First-principles data

With GGA-PBEsol, we obtain for the Ga_{Zn} defect (4-fold site) in monoclinic LaZn3In (C2/m) (1 in 18) a substitutional energy of -0.47 eV.
With GGA-PBEsol, we obtain for the Y_{Sc} defect (next to 4 Ga, 3 Pd and 1 Rh) in rhombohedral Sc4RhPdGa2 (R-3m) (1 in 16) a substitutional energy of 0.26 eV.